Computed values

Formula & System & Functional & Remark & Reaction energy (from the free gas and the empty glass, negative if favourable) [eV] \\
\hline
amorphous HfSiO4 & reaction Si-O + NH3 → Si-NH2 + H-O of one molecule with one Si-O bond, at one 1.59 Å bond picked for a low transition state, with the attacked Si bonded to 4 O, and the leaving O to 1 Si and 1 Hf at an angle of 117° to the bond & rev-vdW-DF2 on r2SCAN+rVV10 geometries & the same calculation in r2SCAN+rVV10 missed its lab check on reaction energies; a learned potential made the glass; other bonds change too; the search is unsure in glasses with a metal; the attacked bond doesn't fully break & -0.17 \\